MGGAC gives CrCoPt2 (P4/mmm) ((001) in-plane biaxial strain of +4.5%, no out-of-plane cell relaxation) a DOS within ~0.2 eV of EF of 1.161 states/eV per atom, a spin polarisation near the Fermi level of -23.85 % and a maximum atom-resolved spin moment of 3.266 μ_B.
rev-vdW-DF2 gives ZnSiO3 (Pmma) an electron band mass of 0.39 m_e.